rhombohedral InTi₂N in R3̄m / MACE-MPA-0 (machine-learned potential) (remark: without LO-TO splitting) / highest-frequency Γ mode without LO–TO splitting 487 cm^-1
orthorhombic laughing gas in Pnma, at 4 gigapascals / HSE06+D3 / unit cell dimension a 5.599 Å / unit cell dimension b 5.184 Å / unit cell dimension c 5.112 Å / mass density 1.970 g/cm³ / mean NN distance 1.143 Å / shortest O–neighbor distance in the first coordination shell 1.185 Å; vs experimental value: N2O (solid, Pa-3) at ambient pressure: density 1.605 g/cm³ (78 K)
trigonal Na₃HF₂ in P3̄m1 / DFT-PBEsol / lowest Γ-point phonon frequency excluding acoustic modes (imaginary reported as negative) 116.1 cm^-1
hexagonal K₂SeS in P6₃mc, +4.5% (0001) biaxial strain / DFT-PBEsol (remark: without LO-TO splitting) / highest-frequency Γ mode without LO–TO splitting 357 cm^-1
monoclinic SnCdS₂ in C2/m, -1.2% (001) biaxial strain / rev-vdW-DF2 / calculated energy gap 0.00 eV
tetragonal aluminum phosphide in P4₂/mnm / DFT (LDA) (remark: without LO-TO splitting) / highest-frequency Γ mode without LO–TO splitting 467 cm^-1
rhombohedral SrRaSTe in R3m, +1% uniaxial strain parallel to [0001] / PBEsol+SOC / calculated Eg^dir 1.867 eV
tetragonal PdRh₂Ti₃ in P4/mmm / DFT-PBEsol / ħω_p,c 4.120 eV / directionally averaged resistivity–mean free path product 7.510 10⁻¹⁶ Ω m² / product of resistivity and electron mean free path in the ab plane 7.014 10⁻¹⁶ Ω m² / ρλ along the c-axis 8.746 10⁻¹⁶ Ω m² / Voigt-Reuss-Hill Poisson ratio ν_VRH 0.384 / polycrystalline longitudinal sound velocity 5.486 km/s
hexagonal AlPdTi in P6̄2m / HISS+SOC / mean atomic volume 15.4 Å3/atom
orthorhombic Hg₂CdSTe₂ in C222 / DFT-r2SCAN (remark: without LO-TO splitting) / highest-frequency Γ mode without LO–TO splitting 212 cm^-1
MgAs2O6 in P-31m, -1.6% uniaxial strain along [11-20] / DFT-HSE06 (remark: without LO-TO splitting) / highest-frequency Γ mode without LO–TO splitting 780 cm^-1
Hf2Co in I4/mcm / DFT-PBEsol / intrinsic resistivity at 300 K 89.3 μΩ cm
cubic Zn₄WTi in F4̄3m / DFT-r2SCAN / mass density 9.778 g/cm³ / mean NN distance 2.593 Å / unit cell dimension a 6.945 Å / avg. NN distance at the W site (16 neighbors) 2.911 Å
cubic AsCu₃ in Pm3̄m, at 3 gigapascals / LDA (VWN) (remark: doubtful) / avg. Fermi velocity vF 9.492 10⁵ m/s
monoclinic Si₂GeC in Cm / DFT (LDA) / ΔEf 0.32 eV per atom
rhombohedral WNi₃TiHf in R3m / MS1 / mean atomic volume 13.9 Å3/atom